DFT results

MgPd5Te (space group P4/mmm) by r2SCAN → formation energy per atom -0.47 eV atom⁻¹
Ba2NiZn4 (space group I4/mmm) by r2SCAN → formation energy per atom -0.14 eV atom⁻¹
LiGeSbSe3 (space group P3m1) by r2SCAN → formation energy per atom -0.51 eV atom⁻¹
K3NaCe2S6 (space group C2/m) by r²SCAN+rVV10 → formation energy per atom -1.84 eV atom⁻¹